Simulation summary

Task: estimate the vdW-DF-cx result for tetragonal Y₂ZnIn in P4/mmm, tetragonal (remark: doubtful: it includes the strain energy of another functional's geometry).
Answer: formation energy -0.48 eV per atom

Q: What does PET-MAD-S 1.6 (machine-learned potential) give for Pt4PdZn5 in P4/mmm?
A: The shear modulus (Hill average) is 61.78 GPa, the Young's modulus (Hill average) is 165.0 GPa, the elastic constant C11 is 269.9 GPa, the elastic constant C12 is 100.4 GPa, the elastic constant C13 is 151.0 GPa and the elastic constant C33 is 176.5 GPa.

Task: estimate the PBEsol+DMFT result for the (100) facet of tetragonal VGa₃ in I4/mmm, tetragonal (d_slab = 3.7 Å).
Answer: largest lasting moment of a d shell in the paramagnet 2.951 μB and largest instantaneous moment of a d shell 3.248 μB

Q: What does DFT (LDA) give for a (010) slab of MoCr (around 11 Å thick, {110} surface in the parent cubic setting, substitutional V on the outermost Cr sites)?
A: The density of states within about 0.2 eV of the Fermi level is 0.894 states/eV per atom.

Q: What does DFT (PBEsol) give for a neutral C vacancy in TiHfCN in P4/mmm (32-atom cell, from the pure elements)?
A: The formation energy is 0.71 eV.

Task: estimate the r²SCAN+rVV10 result for Cd substituting for Al in Pt2Al in Pnma (1 in 8) (remark: doubtful: it includes the strain energy of another functional's geometry).
Answer: substitution energy 2.19 eV

Q: What does DFT (r2SCAN) give for YHfNi2Al4 in Amm2?
A: The density of states within about 0.2 eV of the Fermi level is 0.258 states/eV per atom.

Q: What does DFT (r2SCAN) give for Sr substituting for La in La2YLuO6 in P21/c (1 in 8)?
A: The substitution energy is 3.84 eV.

Q: What does DFT (LDA) give for monoclinic CdBiS₂Cl in C2/m, monoclinic (remark: doubtful: it includes the strain energy of another functional's geometry)?
A: The formation energy is -0.72 eV per atom.

Task: estimate the DFT (LDA) result for Cd2Sn2P3Sb in C2 (remark: doubtful: it includes the strain energy of another functional's geometry).
Answer: formation energy -0.03 eV per atom

Task: estimate the MS0 result for the point defect S_N in MAX-phase Zr₂InN (1 out of 8).
Answer: density of states within about 0.4 eV of the Fermi level 0.398 states/eV per atom

Task: estimate the DFT (r2SCAN) result for the point defect Te_Al in orthorhombic Al₂O₃ in Pbcn, orthorhombic (1 out of 16).
Answer: net spin moment of the cell 1 μB and largest spin moment on one atom 0.219 μB